When cubic Fe₇GaN₈ [F4̄3m, #216] is calculated with r²SCAN, the density is 5.36 g/cm^3, the ΔE vs. competing phases is 32 meV per atom and the cohesive energy (E_coh) is 4.79 eV/atom.

When hexagonal Zr₃Ti₃PtBi₂ [P6̄2m, #189] is calculated with phonons alone in PBEsol, at 300 K, the electron mean free path at 300 K is 1.9 nm.

We ran HSE on orthorhombic ZnSbAs [I2₁2₁2₁, #24] and found that its formation enthalpy is -0.09 eV/atom.

We ran r²SCAN on tetragonal ordered Cs₀.₅Li₀.₅N₃ [I4̄2d, #122] and found that its formation enthalpy is -0.18 eV/atom.

When cubic zirconium dialuminide [Fd3̄m, #227] is calculated with r²SCAN, the magnetization M is 0.00 Bohr magnetons per atom.

We ran r²SCAN on orthorhombic CsCuZrSe₃ [Cmcm, #63] and found that its magnetization M is 0.00 Bohr magnetons per atom.

When tetragonal Li₁₉Nb₃Rh₂Te₅ [P4mm, #99] (wavelength: 633, thickness: 10) is calculated with r²SCAN, from the optical spectrum, the ħω_p (Drude) is 2.11 eV.

When WOCl3 [Imm2] is calculated with HSE, the calculated lowest direct bandgap is 1.44 eV.

When hexagonal AlTi₄N₃ [P6₃/mmc, #194] is calculated with r²SCAN, the width of the photon-energy interval showing hyperbolic behaviour is 0.00 eV, the C* is 10, the CIELAB L* is 84, the red–green coordinate a* is -1, the b* (yellowness/blueness) is 10 and the minimum ħω_p over polarizations is 1.66 eV.

When tetragonal Ti₄Ag₇Zn₂Ga₃ [P4/mmm, #123] is calculated with r²SCAN+rVV10, the calculated energy band gap is 0.00 eV.

When triclinic Rb₄Ga₄SiBr₁₂ [P1, #1] is calculated with r²SCAN+rVV10, the formation enthalpy is -1.28 eV/atom.

We ran r²SCAN+rVV10 on rhombohedral Ba₂AgO₂Cl [R3̄m, #166] and found that its magnetization M is 0.00 Bohr magnetons per atom.